Within the mean of r2SCAN and BEEF-vdW, oxygen on Rh(111) at -2% strain, after 100 L of O2 at 300 K is found to have an adsorption energy of the last O atoms of -1.26 eV and a mean O adsorption energy of -1.66 eV.
Within HSE06 with spin–orbit coupling, substitutional P on Ge site 4 (4 Ti, 1 Ge and 2 Si neighbors) in the amorphous Ti₀.₆₂(Si,Ge)0.38 contact film on Si₀.₅Ge₀.₅ (sample 1) is found to have a segregation energy from the bulk of -1.48 eV and a shift of the electron barrier of 0.014 eV.
a-Ti₀.₅₀Si₀.₅₀/Si (wide contact sample 6, dopant: As_Si, plane 4, site 6, NN: 4 Si) was studied in r2SCAN (VASP, relaxed, k points: 3), where its segregation energy from the bulk equals -0.45 eV, its shift of the electron barrier equals -0.374 eV and its volume added by the dopant equals 1.39 Å³.
Within kinetic Monte Carlo on r2SCAN (VASP), oxygen on a monolayer of Pd on Ru(0001), after 1 L of O2 at 450 K is found to have an oxygen coverage of 0.00 ML.
Within LDA (CP2K, on a learned potential's structure, mesh ang: 28, transmission mesh ang: 130), the ruthenium (101̄4) grain boundary co-doped with oxygen (interstitial site 1), carbon (loose substitutional site) and sulfur (tight substitutional site) is found to have a specific resistance of 0.918 fΩ m².
Li migration in the +1 charge state along O-Si⁴⁺-O at the Si(001)/SiO₂ interface (model B, around site 22, Si-O-Si angles 150° and 152°) was studied in PET-MAD (a learned potential), where its energy change in the hop equals -0.540 eV.
wide sample 7 of an amorphous Ti₀.₅₀Si₀.₅₀ contact on Si with Sn at interstitial site 2 of the film (neighbours: 3 Ti, 6 Si) was studied in HSE06 with spin–orbit coupling, where its segregation energy from the bulk equals 0.24 eV and its shift of the electron barrier equals 0.029 eV.
oxygen on a monolayer of Pd on Au(111) was studied in the mean of r2SCAN and BEEF-vdW, where its O adsorption energy at 1/4 ML equals -1.31 eV, its O adsorption energy from 1/4 to 1/2 ML equals -0.96 eV, its O adsorption energy from 1/2 to 1 ML equals 0.27 eV, its change in work function at 1/4 ML equals 0.52 eV, its upright O vibration at 1/4 ML equals 381 cm⁻¹ and its energy of swapping the top two layers under oxygen equals 0.32 eV/atom.